Relaxed structures from a DFT study of Mg on Ga's site next to N on As's site in GaAs (F-43m)

They can include metastable forms, forms that only their symmetry keeps from distorting, and reference structures, such as a clean host or a free molecule. Many lattices were held, and may come from another functional. Learned potentials proposed many of the starting structures, and made any amorphous part.

A supercell with the defect (31 As, 31 Ga, 1 Mg and 1 N atoms, charge -1), relaxed in r2SCAN:
64
Lattice="0 0 -11.3358 11.3362 0 0 0 -11.3362 0" pbc="T T T"
Ga 5.684 -11.329 -11.333
As 1.438 -9.955 -9.956
As 1.408 -4.168 -10.005
As 4.216 -1.392 -9.954
As 10.002 -1.42 -10.001
As 7.103 -9.92 -9.914
As 4.249 -7.067 -9.921
As 9.931 -7.095 -9.918
As 7.073 -4.241 -9.919
Ga 2.837 -11.329 -8.486
Ga -0.001 -8.531 -8.526
Ga 5.669 -8.494 -8.501
Ga 8.501 -5.667 -8.509
Ga 2.817 -5.62 -8.541
Ga 0.002 -2.83 -8.507
Ga 5.645 -2.823 -8.524
Ga 8.547 -0.013 -8.535
As 4.256 -9.92 -7.067
As 9.933 -9.928 -7.087
As 1.418 -7.096 -7.097
As 7.088 -7.084 -7.082
As 9.921 -4.251 -7.085
As 4.251 -4.24 -7.097
As 1.419 -1.418 -7.069
As 7.083 -1.418 -7.087
Ga 8.502 -8.51 -5.668
Ga 5.66 -5.666 -5.669
Ga 2.825 -8.535 -5.627
Ga 0.022 -5.647 -5.649
Ga 2.827 -2.866 -5.649
Ga 8.528 -2.815 -5.642
Ga 5.635 -0.013 -5.623
Ga 11.303 -0.018 -5.64
As 1.422 -10 -4.174
As 7.084 -9.928 -4.237
As 4.252 -7.095 -4.239
As 9.92 -7.084 -4.25
As 7.085 -4.251 -4.248
As 1.401 -4.21 -4.225
As 4.169 -1.419 -4.168
As 9.963 -1.448 -4.208
Ga 2.816 -5.644 -2.876
Ga 8.531 -0.019 -2.867
Ga 5.644 -8.531 -2.835
Ga 11.334 -8.515 -2.836
Ga 8.521 -5.647 -2.812
Ga 5.663 -2.829 -2.832
Ga 2.658 -0.174 -2.557
Mg 0.312 -2.542 -2.522
As 4.214 -9.955 -1.396
As 9.997 -10.001 -1.412
As 1.41 -7.068 -1.424
As 7.073 -7.096 -1.416
As 4.165 -4.168 -1.426
As 9.944 -4.209 -1.433
As 7.101 -1.418 -1.414
N 1.53 -1.302 -1.304
Ga 2.66 -2.555 -0.174
Ga 0.277 -0.175 -0.176
Ga 2.832 -8.482 -0.002
Ga 8.544 -8.535 -0.009
Ga 5.629 -5.621 -0.017
Ga 11.294 -5.644 -0.018
Ga 8.521 -2.866 -0.007

A supercell with the defect (31 As, 31 Ga, 1 Mg and 1 N atoms, charge -1), relaxed in HSE06:
64
Lattice="0 0 -11.3358 11.3362 0 0 0 -11.3362 0" pbc="T T T"
Ga 5.682 -11.33 -11.333
As 1.436 -9.957 -9.959
As 1.41 -4.165 -10.007
As 4.214 -1.393 -9.956
As 10.003 -1.417 -10.002
As 7.102 -9.919 -9.916
As 4.249 -7.067 -9.921
As 9.931 -7.094 -9.918
As 7.073 -4.24 -9.919
Ga 2.836 -11.33 -8.487
Ga 0.001 -8.531 -8.527
Ga 5.669 -8.496 -8.501
Ga 8.501 -5.667 -8.508
Ga 2.817 -5.621 -8.542
Ga 0.002 -2.83 -8.507
Ga 5.646 -2.823 -8.524
Ga 8.547 -0.012 -8.536
As 4.254 -9.919 -7.068
As 9.932 -9.925 -7.088
As 1.418 -7.096 -7.097
As 7.087 -7.084 -7.083
As 9.921 -4.251 -7.086
As 4.25 -4.241 -7.097
As 1.418 -1.416 -7.069
As 7.082 -1.416 -7.087
Ga 8.502 -8.508 -5.667
Ga 5.661 -5.667 -5.669
Ga 2.824 -8.537 -5.624
Ga 0.021 -5.648 -5.649
Ga 2.827 -2.866 -5.648
Ga 8.528 -2.815 -5.642
Ga 5.633 -0.011 -5.622
Ga 11.303 -0.016 -5.639
As 1.423 -10.003 -4.169
As 7.081 -9.925 -4.237
As 4.252 -7.094 -4.239
As 9.92 -7.084 -4.249
As 7.085 -4.251 -4.249
As 1.4 -4.21 -4.225
As 4.167 -1.418 -4.167
As 9.963 -1.447 -4.208
Ga 2.817 -5.643 -2.875
Ga 8.531 -0.017 -2.868
Ga 0.001 -8.513 -2.833
Ga 5.643 -8.531 -2.832
Ga 8.521 -5.648 -2.812
Ga 5.663 -2.83 -2.833
Ga 2.654 -0.182 -2.553
Mg 0.313 -2.542 -2.522
As 4.21 -9.957 -1.398
As 10.001 -10.004 -1.412
As 1.411 -7.065 -1.422
As 7.073 -7.096 -1.414
As 4.164 -4.166 -1.425
As 9.945 -4.209 -1.434
As 7.101 -1.417 -1.415
N 1.533 -1.303 -1.303
Ga 2.657 -2.552 -0.18
Ga 0.282 -0.182 -0.181
Ga 2.833 -8.483 -0.001
Ga 8.547 -8.538 -0.009
Ga 5.629 -5.621 -0.016
Ga 11.295 -5.642 -0.016
Ga 8.522 -2.866 -0.007

A supercell with the defect (31 As, 31 Ga, 1 Mg and 1 N atoms, charge -1), relaxed in PBEsol:
64
Lattice="0 0 -11.3358 11.3362 0 0 0 -11.3362 0" pbc="T T T"
As 1.437 -9.954 -9.957
As 1.407 -4.163 -10.01
As 4.216 -1.391 -9.954
As 10.005 -1.42 -10.006
As 7.102 -9.92 -9.915
As 4.248 -7.066 -9.921
As 9.932 -7.094 -9.918
As 7.072 -4.24 -9.919
Ga 2.835 -11.33 -8.486
Ga 5.668 -8.496 -8.502
Ga 11.334 -8.532 -8.526
Ga 8.5 -5.668 -8.51
Ga 2.816 -5.619 -8.544
Ga 0.002 -2.829 -8.506
Ga 5.647 -2.822 -8.523
Ga 8.549 -0.014 -8.539
As 4.255 -9.92 -7.068
As 9.933 -9.93 -7.086
As 1.418 -7.096 -7.098
As 7.087 -7.084 -7.083
As 9.92 -4.252 -7.087
As 4.251 -4.24 -7.098
As 1.418 -1.417 -7.067
As 7.083 -1.417 -7.087
Ga 8.501 -8.511 -5.669
Ga 0.019 -5.651 -5.652
Ga 5.66 -5.668 -5.67
Ga 2.825 -8.538 -5.623
Ga 2.827 -2.868 -5.648
Ga 8.527 -2.818 -5.643
Ga 5.631 -0.013 -5.621
Ga 11.301 -0.02 -5.636
As 9.919 -7.085 -4.251
As 1.424 -10.005 -4.169
As 7.083 -9.93 -4.237
As 4.251 -7.094 -4.238
As 7.083 -4.252 -4.25
As 1.392 -4.207 -4.227
As 9.967 -1.46 -4.203
As 4.164 -1.42 -4.165
Ga 2.815 -5.641 -2.879
Ga 8.534 -0.02 -2.869
Ga 0 -8.514 -2.834
Ga 5.644 -8.532 -2.836
Ga 8.518 -5.651 -2.815
Ga 5.664 -2.829 -2.832
Mg 0.327 -2.535 -2.507
Ga 2.657 -0.177 -2.548
As 4.213 -9.954 -1.397
As 10.001 -10.005 -1.41
As 1.409 -7.063 -1.425
As 7.071 -7.096 -1.416
As 4.159 -4.163 -1.427
As 9.944 -4.207 -1.442
As 7.103 -1.417 -1.416
N 1.538 -1.294 -1.296
Ga 2.659 -2.547 -0.175
Ga 0.285 -0.177 -0.177
Ga 5.684 -11.33 0.001
Ga 2.832 -8.48 -0.003
Ga 8.547 -8.537 -0.009
Ga 5.626 -5.619 -0.018
Ga 11.291 -5.641 -0.019
Ga 8.522 -2.868 -0.007

A supercell with the defect (31 As, 31 Ga, 1 Mg and 1 N atoms, charge -1), relaxed in RPBE:
64
Lattice="0 0 -11.3358 11.3362 0 0 0 -11.3362 0" pbc="T T T"
As 1.434 -9.954 -9.957
As 1.409 -4.165 -10.01
As 4.217 -1.394 -9.953
As 10.003 -1.416 -10.006
As 7.103 -9.919 -9.915
As 4.249 -7.065 -9.921
As 9.932 -7.093 -9.919
As 7.074 -4.24 -9.921
Ga 2.835 -11.329 -8.486
Ga 0 -8.531 -8.524
Ga 5.667 -8.495 -8.503
Ga 8.499 -5.668 -8.512
Ga 2.813 -5.618 -8.544
Ga 0.001 -2.828 -8.506
Ga 5.648 -2.821 -8.522
Ga 8.548 -0.015 -8.538
As 4.256 -9.919 -7.068
As 9.933 -9.931 -7.084
As 1.42 -7.095 -7.096
As 7.087 -7.085 -7.083
As 9.92 -4.253 -7.087
As 4.248 -4.24 -7.096
As 1.418 -1.417 -7.066
As 7.085 -1.416 -7.085
Ga 8.5 -8.511 -5.67
Ga 5.658 -5.668 -5.671
Ga 2.823 -8.538 -5.623
Ga 0.02 -5.648 -5.649
Ga 2.822 -2.868 -5.645
Ga 8.53 -2.817 -5.64
Ga 5.632 -0.015 -5.622
Ga 11.299 -0.024 -5.631
As 9.919 -7.086 -4.251
As 7.083 -4.253 -4.25
As 1.425 -10.005 -4.171
As 7.085 -9.932 -4.237
As 4.251 -7.093 -4.238
As 1.378 -4.196 -4.214
As 9.981 -1.477 -4.189
As 4.164 -1.416 -4.167
Ga 2.811 -5.638 -2.881
Ga 8.539 -0.025 -2.871
Ga 0 -8.513 -2.835
Ga 5.646 -8.531 -2.834
Ga 8.52 -5.648 -2.814
Ga 5.664 -2.828 -2.833
Ga 2.658 -0.175 -2.558
Mg 0.328 -2.537 -2.505
As 9.955 -4.196 -1.457
As 4.213 -9.954 -1.4
As 10 -10.005 -1.409
As 1.409 -7.062 -1.424
As 7.074 -7.095 -1.414
As 4.16 -4.165 -1.425
As 7.104 -1.417 -1.416
N 1.53 -1.303 -1.303
Ga 2.662 -2.556 -0.172
Ga 0.276 -0.175 -0.176
Ga 5.684 -11.329 0.001
Ga 2.831 -8.48 -0.003
Ga 8.548 -8.538 -0.012
Ga 5.626 -5.618 -0.021
Ga 11.289 -5.638 -0.023
Ga 8.525 -2.868 -0.012
